Task: estimate the r2SCAN on r2SCAN+rVV10 geometries result for a surface Hf atom (bonded to 6 O, and to Cl of the adsorbate; 3.1 Å below the adsorbate-free surface's top heavy atom) beside the adsorbed product of the step O-H* + O-HfCl3* → (O)2HfCl2* + HCl (earlier: HfCl4 binds at O-H and loses Cl as HCl) on amorphous HfO₂ with a surface OH density of 6.7 nm⁻² (areal coverage of 0.84 per square nanometer) (remark: one small patch, and a learned potential made the glass; the product may have lower forms).
Answer: Bader charge of Hf (ground state) 2.64 e and Bader charge of Hf (with the core hole, counting its charge) 2.77 e